DFT results

Within RPBE, Co substituting for Al at the (211) twin boundary in θ-CuAl2 (solute concentration per unit boundary area: 1.36 nm⁻²) (remark: not checked against measurements; may include another fault beside the boundary) is found to have a segregation energy from the same sort of site in bulk CuAl2 (negative if bound) (most stable site) of -0.87 eV.